DFT results

1. tetragonal Ta₄CoZn [No. 124]: DFT (r2SCAN) ρλ along the worst axis 16.1 ×10⁻¹⁶ Ω m²
2. tetragonal YAg₄Al₂ [No. 139]: DFT (r2SCAN) ρλ along the worst axis 16.7 ×10⁻¹⁶ Ω m²
3. monoclinic Nb₂Se₃ [No. 12]: r2SCAN+rVV10 ρλ along the worst axis 243 ×10⁻¹⁶ Ω m²
4. hexagonal uranium diboride [No. 191]: DFT (r2SCAN) ρλ along the worst axis 10.1 ×10⁻¹⁶ Ω m², spin polarization of the current -27 %
5. tetragonal MgMn₃Pt₁₂ [No. 123]: DFT (r2SCAN) ρλ along the worst axis 11.6 ×10⁻¹⁶ Ω m², spin polarization of the current 5 %
6. hexagonal ScCrC₂ [No. 194]: DFT (r2SCAN) ρλ along the worst axis 25.9 ×10⁻¹⁶ Ω m²
7. orthorhombic Lu₃Co [No. 62]: DFT (r2SCAN) ρλ along the worst axis 47.2 ×10⁻¹⁶ Ω m²
8. monoclinic Y₃Sc₂ [No. 15]: DFT (r2SCAN) ρλ along the worst axis 30.0 ×10⁻¹⁶ Ω m², spin polarization of the current 9 %
9. MnCo4 [I4/m]: DFT (r2SCAN) ρλ along the worst axis 12.0 ×10⁻¹⁶ Ω m², spin polarization of the current 63 %
10. hexagonal SrZnGe [No. 194]: DFT (r2SCAN) ρλ along the worst axis 81.0 ×10⁻¹⁶ Ω m²
11. hexagonal Zr₅PdBi₃ [No. 193]: DFT (r2SCAN) ρλ along the worst axis 46.6 ×10⁻¹⁶ Ω m²
12. MgPd8 [I4/mmm]: DFT (r2SCAN) ρλ along the worst axis 7.83 ×10⁻¹⁶ Ω m²
13. tetragonal Y₂Sc₂BiSb [No. 107]: r2SCAN+rVV10 ρλ along the worst axis 40.5 ×10⁻¹⁶ Ω m², spin polarization of the current 22 %
14. orthorhombic BaSrAu₁₀ [No. 47]: DFT (r2SCAN) ρλ along the worst axis 20.4 ×10⁻¹⁶ Ω m²
15. ScRu6Al5 [Immm]: DFT (r2SCAN) ρλ along the worst axis 9.65 ×10⁻¹⁶ Ω m²
16. tetragonal Sr₂Zn₄AlSi₃ [No. 115]: DFT (r2SCAN) ρλ along the worst axis 102 ×10⁻¹⁶ Ω m²
17. YTa2Co9 [R-3m]: DFT (r2SCAN) ρλ along the worst axis 18.2 ×10⁻¹⁶ Ω m², spin polarization of the current 31 %
18. trigonal IrCuZn [No. 156]: DFT (r2SCAN) ρλ along the worst axis 12.0 ×10⁻¹⁶ Ω m²
19. LaYNi4In2 [Pmm2]: DFT (r2SCAN) ρλ along the worst axis 22.8 ×10⁻¹⁶ Ω m²
20. CeMgPd [P-62m]: DFT (r2SCAN) ρλ along the worst axis 23.7 ×10⁻¹⁶ Ω m², spin polarization of the current -9 %
21. MgAg2Ga2 [R-3m]: DFT (r2SCAN) ρλ along the worst axis 11.9 ×10⁻¹⁶ Ω m²
22. monoclinic Ca₃Au₇Si₂ [No. 10]: DFT (r2SCAN) ρλ along the worst axis 28.0 ×10⁻¹⁶ Ω m²
23. tetragonal Ca₆AgGa₂ [No. 136]: DFT (r2SCAN) ρλ along the worst axis 80.7 ×10⁻¹⁶ Ω m²
24. monoclinic Tb₂Al₃Si₂ [No. 12]: DFT (r2SCAN) ρλ along the worst axis 22.8 ×10⁻¹⁶ Ω m²
25. tetragonal La₂RhPd₃Ge₄ [No. 115]: DFT (r2SCAN) ρλ along the worst axis 53.6 ×10⁻¹⁶ Ω m²
26. orthorhombic Mg₃Ga₂ [No. 71]: DFT (r2SCAN) ρλ along the worst axis 16.1 ×10⁻¹⁶ Ω m²
27. orthorhombic LaCuSi₃ [No. 65]: DFT (r2SCAN) ρλ along the worst axis 58.6 ×10⁻¹⁶ Ω m²
28. tetragonal Cu₄Zn₄Al [No. 139]: DFT (r2SCAN) ρλ along the worst axis 9.01 ×10⁻¹⁶ Ω m²
29. trigonal Pd₂InSe₃ [No. 164]: DFT (r2SCAN) ρλ along the worst axis 32.1 ×10⁻¹⁶ Ω m²
30. tetragonal YRhIrGe₂ [No. 129]: DFT (r2SCAN) ρλ along the worst axis 25.5 ×10⁻¹⁶ Ω m²
31. V12PtGe3 [Pmmm]: DFT (r2SCAN) ρλ along the worst axis 21.7 ×10⁻¹⁶ Ω m²
32. monoclinic AlTeSe₄ [No. 10]: r2SCAN+rVV10 ρλ along the worst axis 73.3 ×10⁻¹⁶ Ω m²